In at the Mo Σ3 (111) symmetric tilt GB with [1-10] tilt axis (bcc), one impurity atom per 0.69 nm² by DFT-r2SCAN (remark: not checked against measurements) => surface binding energy of the solute relative to a substitutional site in bulk Mo, negative for binding, for the site inherited from the cleaved boundary -2.26 eV